First-principles data

With RPBE//rev-vdW-DF2, we obtain for formation of cyclo[CH₂CH₂CH₂CHCHCH]* and H* from cyclo[CH₂CH₂CH₂CH₂CHCH]* on the Mo(111) facet (remark: not checked against measurements) a ΔE_rxn (species adsorbed separately) of -0.32 eV.
With optB88-vdW//rev-vdW-DF2, we obtain for the reaction Ru(CH3)(Cp)* → Ru(Cp)* + CH3* on Ru(0001) (remark: this method puts whole depositions too far uphill) a ΔE_rxn (species adsorbed separately) of -0.52 eV.
With rev-vdW-DF2, we obtain for IrH(PF₃)₂* dissociation to Ir(PF₃)₂* + H* on Si-terminated IrSi(011) (cell axes ordered b < a < c) (remark: this method puts whole depositions too far uphill) a ΔE_rxn (species adsorbed separately) of -0.13 eV.
Calculations on the reaction Al(CH3)(Cp)* → Al(Cp)* + CH3* on Al-terminated Al3Ta(110) with rev-vdW-DF2 (remark: this method puts whole depositions too far uphill) yield a ΔE_rxn (species adsorbed separately) of 0.20 eV.
Calculations on splitting of chemisorbed SiI₂N(CH₃)₂ into adsorbed SiIN(CH₃)₂ and an iodine adatom on Si-terminated NbSi₂(10-12) with optB88-vdW//rev-vdW-DF2 (remark: not checked against measurements) yield a ΔE_rxn (species adsorbed separately) of -0.66 eV.
Calculations on the decomposition of chemisorbed or physisorbed CH₃CH₂CH₃ to surface-bound CH₃CH₂CH₂ and H on Al/Sc-terminated Al₃Sc(111) with RPBE//rev-vdW-DF2 (remark: not checked against measurements) yield a ΔE_rxn (species adsorbed separately) of 0.41 eV.
Calculations on the reaction Si-O + H2O → Si-OH + H-O of one molecule with one Si-O bond in MgSiO₃ (amorphous) (at one 1.55 Å bond picked for a low transition state, with the attacked Si bonded to 4 O, and the leaving O to 1 Si and 1 Mg at an angle of 151° to the bond) with PBE0-D3(BJ) on r²SCAN+rVV10 geometries (remark: the same calculation in r2SCAN+rVV10 missed its lab check on reaction energies; a learned potential made the glass; other bonds change too; the search is unsure in glasses with a metal; the attacked bond doesn't fully break) yield a net reaction energy E_rxn (reference: molecule in vacuum and empty glass matrix, negative values favorable) of -0.31 eV.
Calculations on the etch step (*Si)2(*SiCl)GeCl + H(g) → (*Si)2GeHCl + *SiCl• (H• breaking the Ge-Si dimer bond, from the Ge side) on Si0.5Ge0.5(100)-(2×1), with one Cl on each dimer atom (at a site where one Ge atom starts bonded to Cl at 2.16, Si at 2.40, Si at 2.41, Si at 2.46 Å, 1.22 nm² cell) with rev-vdW-DF2//r²SCAN+rVV10 (remark: not checked against measurements; one random arrangement of the alloy) yield a lowest reaction energy found among the sites, separated reactants to product of -1.23 eV.
With r²SCAN+rVV10//rev-vdW-DF2, we obtain for the dissociation of adsorbed CH₂NH₂ into adsorbed CH₂ and NH₂ on Si-terminated C49 TiSi₂(021) (lattice parameters a < c < b) (remark: not checked against measurements) a ΔE_rxn (species adsorbed separately) of -0.91 eV.
Calculations on the reaction [C2F3O2]* + Hf(NMe2)4 → NMe2* + [C2F3O2]Hf(NMe2)3 (Hf(NMe2)4 = tetrakis(dimethylamido)hafnium) at a full inhibitor layer of CF3COOH (bound by CF3COOH + OH* → C2O2F3* + H2O; 3.4 per nm²), less one molecule per cell, on amorphous SiO₂ with 4.1 OH/nm² (1.45 nm² cell) with r²SCAN+rVV10 (remark: not checked against measurements; one patch of a glass that a learned potential made; the separated products may be too high; the slab has a lower form) yield a ΔE_rxn (separated reactants → separated products) of -0.83 eV.
Calculations on the reaction tmeda* → CH3N(CH2)CH2CH2N(CH3)CH3* + H* on Al/Ni-terminated NiAl(110) (tmeda: tetramethylethylenediamine) with RPBE//rev-vdW-DF2 (remark: not checked against measurements) yield a ΔE_rxn (species adsorbed separately) of 0.63 eV.
With optB88-vdW//rev-vdW-DF2, we obtain for the reaction CH3CHCH2* → CH2CHCH2* + H* on Si-terminated MnP-type RhSi(011) (axes b < a < c) (remark: not checked against measurements) a ΔE_rxn (species adsorbed separately) of 0.02 eV.
Calculations on splitting of chemisorbed SiClI₃ into adsorbed SiClI₂ and an iodine adatom on Si-terminated NiSi₂(111) with r²SCAN+rVV10//rev-vdW-DF2 (remark: not checked against measurements) yield a ΔE_rxn (species adsorbed separately) of -1.40 eV.
Calculations on the decomposition of adsorbed Ta((CH₃)₃CN)(NH) to adsorbed Ta(NH) and (CH₃)₃CN on the nitrogen-terminated (10-11) surface of ε-TaN with r²SCAN+rVV10//rev-vdW-DF2 (remark: this method puts whole depositions too far uphill) yield a ΔE_rxn (species adsorbed separately) of -0.05 eV.
With optB88-vdW//rev-vdW-DF2, we obtain for the reaction O2* → 2 O* on Ir(111) (remark: not checked against measurements) a ΔE_rxn (species adsorbed separately) of -2.37 eV.
With r²SCAN on r²SCAN+rVV10 geometries, we obtain for the reaction Si-OH + HF → Si-F + H2O of one molecule with one Si-OH bond in amorphous SiO₂ with one OH group per six Si atoms (Si₃₆O₇₅H₆ model) (lowest found in a search over such bonds) (remark: the same calculation in r2SCAN+rVV10 missed its lab check on reaction energies; the glass is a bond-switching model) an E_products − E_reactants (free molecule and empty glass as reactants, byproduct removed to the gas phase) of -0.43 eV.
With optB88-vdW//rev-vdW-DF2, we obtain for the reaction SiI2N(CH3)2* → N(CH3)2* + SiI2* on Si-terminated Mo3Si(110) (remark: not checked against measurements) a ΔE_rxn (species adsorbed separately) of 0.23 eV.
With PBE0-D3(BJ) on r²SCAN+rVV10 geometries, we obtain for the reaction Si-Si + HF → Si-F + H-Si of one molecule with one Si-Si bond in H₁₂Si₁₀₈ model of a-Si:H with 10% H (at one 2.49 Å bond picked for a low transition state, with the attacked Si bonded to 4 Si, and the leaving Si to 4 Si at angles of 82°, 111° and 132° to the bond) (remark: the same calculation in r2SCAN+rVV10 missed its lab check on reaction energies; a learned potential made the glass; some cells of the glass have a lower form) a net reaction energy E_rxn (reference: molecule in vacuum and empty glass matrix, negative values favorable) of -1.59 eV.
With rev-vdW-DF2, we obtain for the WO(OH)* + H* → WO* + H₂O* step on the (110) surface of W (remark: this method puts whole depositions too far uphill) a ΔE_rxn (species adsorbed separately) of 2.08 eV.
Calculations on the decomposition of chemisorbed or physisorbed CH₃NHCH₂CH to surface-bound CH₃NCH₂CH and H on Ni/Si-terminated NiSi(111) with rev-vdW-DF2 (remark: not checked against measurements) yield a ΔE_rxn (species adsorbed separately) of -0.44 eV.
With optB88-vdW//rev-vdW-DF2, we obtain for SiI₃CH₂CHCH₂* dissociation to SiI₂CH₂CHCH₂* + I* on Si-terminated PtSi(011) (cell axes ordered b < a < c) (remark: not checked against measurements) a ΔE_rxn (species adsorbed separately) of -1.34 eV.
With optB88-vdW//rev-vdW-DF2, we obtain for Ru(C₂H₄)F₄(a) → RuF₄(a) + C₂H₄(a) at the Al-terminated RuAl(100) surface (remark: this method puts whole depositions too far uphill) a ΔE_rxn (species adsorbed separately) of 0.19 eV.
Calculations on the reaction Ti(CH3)F3* → TiF3* + CH3* on Al-terminated Al3Ti(110) with RPBE//rev-vdW-DF2 (remark: this method puts whole depositions too far uphill) yield a ΔE_rxn (species adsorbed separately) of 0.44 eV.
Calculations on the reaction cyclo[C(CCHO)CCHCHCH]* → cyclo[C(CCO)CCHCHCH]* + H* on Rh(211) with RPBE//rev-vdW-DF2 (remark: not checked against measurements) yield a ΔE_rxn (species adsorbed separately) of -0.17 eV.
Calculations on the reaction Mo(CO)6 → Mo(CO)5* + CO on OH- and H-passivated Si(100)-(2×1) with one of each on every dimer and the OH groups lined up on a single side of the row (1.18 nm² cell) with r²SCAN+rVV10 (remark: not checked against measurements) yield an E(adsorbed products) − E(separated reactants) of 0.41 eV, a ΔE_rxn (separated reactants → separated products) of 0.59 eV and an energy required to desorb the gaseous product of 0.18 eV.
Calculations on the CHCHCHCHCHCHCHCH* + O* → CHCHCHCHCHCHCCH* + OH* step on the (111) surface of Cu with optB88-vdW//rev-vdW-DF2 (remark: not checked against measurements) yield a ΔE_rxn (species adsorbed separately) of 0.03 eV.
With rev-vdW-DF2 on r²SCAN+rVV10 geometries, we obtain for the reaction Si-N + H2S → Si-SH + H-N of one molecule with one Si-N bond in hydrogenated a-SiCN containing 39 atom % H (Si₃₆N₂₂C₂₈H₅₄ supercell) (at one 1.71 Å bond picked for a low transition state, with the attacked Si bonded to 4 N, and the leaving N to 1 H and 2 Si at angles of 112° and 127° to the bond) (remark: the same calculation in r2SCAN+rVV10 missed its lab check on reaction energies; the glass is a bond-switching model; the attacked bond doesn't fully break; the product is barely a minimum) a net reaction energy E_rxn (reference: molecule in vacuum and empty glass matrix, negative values favorable) of 0.17 eV.
Calculations on the reaction [C6H6N]* + MoO2Br2 → Br* + [C6H6N]MoO2Br at a full inhibitor layer of aniline (bound by aniline + OH* → C6H6N* + H2O; 4.5 per nm²) on amorphous Al₂O₃ with 7.2 OH/nm² (1.11 nm² cell) with rev-vdW-DF2//r²SCAN+rVV10 (remark: not checked against measurements; one patch of a glass that a learned potential made; the slab has a lower form) yield a ΔE_rxn (separated reactants → separated products) of 0.37 eV.
With rev-vdW-DF2, we obtain for the reaction MoO(NH3)* → MoO(NH2)* + H* on Mo/N-terminated β-Mo2N(001) (remark: this method puts whole depositions too far uphill) a ΔE_rxn (species adsorbed separately) of -1.26 eV.
With r²SCAN+rVV10, we obtain for the reaction HfCl4 → HfCl3* + Cl* at a full inhibitor layer of trimethoxy(phenyl)silane (bound by SiPh(OMe)3 + H* → SiC8H11O2* + CH4O; 2.5 per nm²) on amorphous HfO₂ with 6.7 OH/nm² (1.19 nm² cell) (remark: not checked against measurements; one patch of a glass that a learned potential made) an E(adsorbed products) − E(separated reactants) of 0.46 eV.
With r²SCAN+rVV10, we obtain for the reaction InMe3 → InMe2* + Me* (dissociative adsorption) on bare β-Si3N4(0001) (1.50 nm² cell) (remark: not checked against measurements; other bonds change too) an E(product) − E(separated reactants) of -6.03 eV.